Computed values

Within PBEsol, MgZrBi (P4/nmm) is found to have an incompressibility of 67 GPa. Within PBEsol, Au4CuSn4 (I-42m) is found to have an incompressibility of 90 GPa. Within MACE-MPA-0 (machine-learned potential), ZrNbSi4C6 (Pmm2) is found to have an incompressibility of 186 GPa. Within SevenNet-0 (machine-learned potential), ordered Sr0.5Ca0.5AuF4 (I422) is found to have an incompressibility of 64 GPa. Hf2Co2Ag (P4/mbm) was studied in r2SCAN, where its incompressibility equals 156 GPa. Within SevenNet-0 (machine-learned potential), CoRu7 (Fm-3m) is found to have an incompressibility of 271 GPa. Within PET-OMat-S (machine-learned potential), Fe2Co2Pt4Ni5 (Cm) is found to have an incompressibility of 175 GPa. MgHf4Co5 (P4/mmm) was studied in MACE-MPA-0 (machine-learned potential), where its incompressibility equals 124 GPa. Within MACE-MPA-0+D3(BJ) (machine-learned potential), Mg2Cu3SbO6 (R-3c) is found to have an incompressibility of 106 GPa. Within PBEsol, LiGeP (R3m) is found to have an incompressibility of 44 GPa. Within r2SCAN, BaAgTeF (P4/nmm) (on the lattice of EuAgTeF) is found to have an incompressibility of 81 GPa. Within EAM (force field), Co2PtNi3 (P3m1) is found to have an incompressibility of 178 GPa. Within r2SCAN, Al4Co5 (I4/mmm) (remark: doubtful: the cell is unstable against strain in DFT) is found to have an incompressibility of 158 GPa. Zr2MnIr2NiAl2 (P-4m2) was studied in PBEsol, where its incompressibility equals 200 GPa. Within r2SCAN, AuCu4In (Cmmm) is found to have an incompressibility of 140 GPa. Within SevenNet-0 (machine-learned potential), Sc3Ti3FeBiSb (P-62m) is found to have an incompressibility of 70 GPa.